| Compound | Case | Method | Remark | Result |
|---|---|---|---|---|
| SiOCH model surface of methylated a-SiO₂ (2.8 Si-CH₃/nm², 1.4 OH/nm²) | reaction OH* + PhSH → SPh* + H2O (PhSH = benzenethiol), in-plane cell area 1.45 nm², pressure of the gas 10 Pa | transition-state theory on optB88-vdW//r2SCAN+rVV10 | r2SCAN+rVV10 missed its lab check on sticking probabilities; one patch of a glass that a learned potential made; the slab may have a lower form | activation energy for reaction out of the adsorbed state from the Arrhenius equation at 250 °C 1.88 eV; base-10 logarithm of the unimolecular rate constant from the adsorbed state in s⁻¹ at 250 °C -6.3; log10(k_rev/s⁻¹) at 250 °C 3.4; log10 of the reactive uptake coefficient at 250 °C -14.5 |
| amorphous Si3N4 with 4.3 NH2 and 4.3 NH per nm² | reaction N-H* + MoCl5 → N-MoCl4* + HCl at a full inhibitor layer of HCOOH (bound by HCOOH + NH2* → CHO2* + NH3; 4.3 per nm²), less one molecule per cell,, 1.16 nm² cell, gas at 10 Pa | transition-state theory on HSE06-D3(BJ)//r2SCAN+rVV10 | not checked against measurements; its edge-sharing tetrahedra may be unusually reactive; one patch of a glass that a learned potential made; the slab has a lower form; with estimated vibrations | activation energy for reaction out of the adsorbed state from the Arrhenius equation at 400 °C 1.23 eV; base-10 logarithm of the unimolecular rate constant from the adsorbed state in s⁻¹ at 400 °C 4.0; log10(k_rev/s⁻¹) at 400 °C 3.4; log10 of the reactive uptake coefficient at 400 °C -3.5 |
| Cu (111), bare | reaction HfCp(NMe2)3 → C11H22HfN3* + H* (by C-H scission; HfCp(NMe2)3 = (cyclopentadienyl)tris(dimethylamido)hafnium) at a full inhibitor layer of HCOOH (bound by HCOOH → CHO2* + ½ H2; 6.7 per nm²), less one molecule per cell,, in-plane cell area 1.48 nm², pressure of the gas 10 Pa | transition-state theory on optB88-vdW//r2SCAN+rVV10 | not checked against measurements; with estimated vibrations | activation energy for reaction out of the adsorbed state from the Arrhenius equation at 250 °C 0.34 eV; base-10 logarithm of the unimolecular rate constant from the adsorbed state in s⁻¹ at 250 °C 9.8; log10(k_rev/s⁻¹) at 250 °C 7.9; log10 of the reactive uptake coefficient at 250 °C 0.0 |
| bare W(110) | reaction Ru(tmm)(CO)3 → C7H5O3Ru* + H* (by C-H scission; Ru(tmm)(CO)3 = tricarbonyl(trimethylenemethane)ruthenium) at a full inhibitor layer of butylphosphonic acid (bound by BuPO3H2 → PC4H10O3* + ½ H2; 5.4 per nm²), less one molecule per cell,, 1.48 nm² cell, gas at 10 Pa | transition-state theory on rev-vdW-DF2//r2SCAN+rVV10 | not checked against measurements; an unconfirmed saddle; the reference layer relaxed to a lower form; with estimated vibrations | activation energy for reaction out of the adsorbed state from the Arrhenius equation at 250 °C 1.82 eV; base-10 logarithm of the unimolecular rate constant from the adsorbed state in s⁻¹ at 250 °C -7.2; log10(k_rev/s⁻¹) at 250 °C 11.1; log10 of the reactive uptake coefficient at 250 °C -22.5 |
| a-Al₂O₃ slab with 7.2 surface OH per nm² | reaction acetone → acetone* (bound by its C and its O), in-plane cell area 1.11 nm², pressure of the gas 10 Pa | transition-state theory on optB88-vdW//r2SCAN+rVV10 | r2SCAN+rVV10 missed its lab check on sticking probabilities; a lower path may exist; includes a surface proton's move; one patch of a glass that a learned potential made; the slab has a lower form | activation energy for reaction out of the adsorbed state from the Arrhenius equation at 250 °C 1.12 eV; base-10 logarithm of the unimolecular rate constant from the adsorbed state in s⁻¹ at 250 °C 1.2; log10 of forward reaction events per site per second at 250 °C, disregarding the reverse reaction -2.4 |
| bare TiN(100) surface | reaction Ru(EtCp)(dmpd) → C14H19Ru* + H* (by C-H scission, on the surface's metal atoms; Ru(EtCp)(dmpd) = (2,4-dimethylpentadienyl)(ethylcyclopentadienyl)ruthenium), in-plane cell area 1.16 nm², pressure of the gas 10 Pa | transition-state theory on rev-vdW-DF2//r2SCAN+rVV10 | this method missed its lab check on sticking probabilities; its electronic state is in doubt | activation energy for reaction out of the adsorbed state from the Arrhenius equation at 250 °C 1.55 eV; base-10 logarithm of the unimolecular rate constant from the adsorbed state in s⁻¹ at 250 °C -2.2; log10(k_rev/s⁻¹) at 250 °C 4.0; log10 of the reactive uptake coefficient at 250 °C -11.8 |
| Ru (0001), bare | reaction HfCp(OMe)3 → C8H13HfO3* + H* (by C-H scission; HfCp(OMe)3 = (cyclopentadienyl)trimethoxohafnium) at a full inhibitor layer of acetic acid (bound by AcOH → C2H3O2* + ½ H2; 7.6 per nm²), less one molecule per cell,, in-plane cell area 1.57 nm², pressure of the gas 10 Pa | transition-state theory on r2SCAN+rVV10 | not checked against measurements; with estimated vibrations | activation energy for reaction out of the adsorbed state from the Arrhenius equation at 250 °C 1.35 eV; log10 A (s⁻¹), reaction from the adsorbed state, 250 °C 8.4; base-10 logarithm of the unimolecular rate constant from the adsorbed state in s⁻¹ at 250 °C -4.6; log10(k_rev/s⁻¹) at 250 °C 9.0; log10 of the reactive uptake coefficient at 250 °C -15.5 |
| a-HfO₂ slab with 6.7 surface OH per nm² | reaction O-H* + AlMe2(OiPr) → O-AlMe2* + iPrOH (AlMe2(OiPr) = isopropoxodimethylaluminium), in-plane cell area 1.19 nm², pressure of the gas 10 Pa | transition-state theory on r2SCAN+rVV10 | this method missed its lab check on sticking probabilities; includes a rearrangement of the surface; one patch of a glass that a learned potential made | activation energy for reaction out of the adsorbed state from the Arrhenius equation at 250 °C 0.36 eV; log10 A (s⁻¹), reaction from the adsorbed state, 250 °C 12.8; base-10 logarithm of the unimolecular rate constant from the adsorbed state in s⁻¹ at 250 °C 9.4 |